Calculated properties

crystal; case; theory; remark; site-to-site variation (1σ) in the In 3d core-level shift across the 27 sites where the atom in question is In [eV]
amorphous InGaO_x (In/Ga = 1/1); metal atom (of those within 4 Å) whose 1s level changes most at an O vacancy (charge +2); HSE06 ΔSCF on r2SCAN geometries; "not checked against measurements; a learned potential made the glass; some sites aren't minima in HSE06; some sites include a lasting rearrangement of the glass"; 0.39